Computed values

| Formula | Case | Functional | Remark | ω_harm (intensity-weighted mean) [cm-1] | Harmonic band position after H → D exchange [cm-1] |
|---|---|---|---|---|---|
| α-cristobalite SiO2(101) with 4.9 single silanols per nm² | band of the Si-O stretch of OH bonded to Hf and Si (mixed with the torsion of OH bonded to Si; 2 modes per cell) at the reacting site before the step Hf-O-H* + Zr(NMe2)4 → Hf-O-Zr(NMe2)3* + HNMe2 (earlier: HfCl4 binds at O-H and loses Cl as HCl, then H2O replaces the grafted group's Cl with OH, releasing HCl (three times)), 1.6 nm² cell | r2SCAN+rVV10 | such values missed their lab check in r2SCAN+rVV10 | 843 | 720 |